{"compound": "N on Ge's site with added H near the interface of pseudomorphic Si0.5Ge0.5 on Si(001)", "system": "3.1 Å into the Si0.5Ge0.5 from interface 1", "method": "HSE06", "remark": "one site in one model; shallow levels aren't counted; the passivant doesn't stay bonded at the defect", "stable charge with the Fermi level at the VBM of Si0.5Ge0.5 [e]": 0.00, "stable charge with the Fermi level at the CBM of Si0.5Ge0.5 [e]": -1}